{"formula": "In2Ga3As2Sb3 (100)", "sg": "Imm2, no. 44", "case": "6.5 Å film", "xc": "rev-vdW-DF2", "computed E_g [eV]": 0.00}
{"formula": "β-Nb2C", "sg": "P-31m", "case": "(11-20) surface, 10.8 Å film", "observed": "bulk NbC0.5 (alloy, orthorhombic): band gap = 0 eV (a metal, no gap)", "xc": "r²SCAN", "computed E_g [eV]": 0.00}